Calculated properties

Calculations on Rb$_3$PuCl$_6$ (P2$_1$/c) with r²SCAN+rVV10 yield an energy separation to the next valence band of the same spin of 0.00 eV and an absolute energy difference between the majority- and minority-spin VBMs of 2.65 eV.
With DFT (r2SCAN), we obtain for Cu2SnF8 (C2/m) an energy separation to the next valence band of the same spin of 0.02 eV.
With DFT (r2SCAN), we obtain for CuZn2WO6 (P21/c) an energy separation to the next valence band of the same spin of 0.00 eV.
Calculations on CsKOsBr$_6$ (C2) with r²SCAN+rVV10 yield an energy separation to the next valence band of the same spin of 0.46 eV.
Calculations on TlFe(CO$_3$)$_2$ (R-3) with r²SCAN+U yield an energy separation to the next valence band of the same spin of 0.00 eV.
Calculations on Cs2Ho2PuS6 (C2/m) with r²SCAN+rVV10 yield an energy separation to the next valence band of the same spin of 0.26 eV.
With r²SCAN+U, we obtain for AgCoF$_3$ (C2/m) an energy separation to the next valence band of the same spin of 0.10 eV.
With r²SCAN+rVV10, we obtain for BiGa$_2$Te$_4$ (I4/m) an energy separation to the next valence band of the same spin of 0.06 eV.
With r²SCAN+U, we obtain for KMn(SO$_4$)$_2$ (C2/m) an energy separation to the next valence band of the same spin of 0.41 eV.
Calculations on La4CuAl3O12 (Im-3m) with DFT (r2SCAN) yield an energy separation to the next valence band of the same spin of 0.00 eV.
With r²SCAN+U, we obtain for VWO$_4$ (P-1) an energy separation to the next valence band of the same spin of 0.12 eV.
With r²SCAN+rVV10, we obtain for monoclinic Na₃Sc₂Te₆U (C2/m, #12) an energy separation to the next valence band of the same spin of 0.00 eV.
Calculations on La$_2$MnO$_5$ (P2$_1$/c) with r²SCAN+U yield an energy separation to the next valence band of the same spin of 0.01 eV.
Calculations on Dy3CoAlS7 (P63) with DFT (r2SCAN) yield an energy separation to the next valence band of the same spin of 0.01 eV.
With DFT (r2SCAN), we obtain for Ag$_2$MnGeS$_4$ (I-42m) an energy separation to the next valence band of the same spin of 0.00 eV.
Calculations on Rb$_2$MnHCl$_6$ (I4/mmm) with r²SCAN+U+rVV10 yield an energy separation to the next valence band of the same spin of 0.26 eV.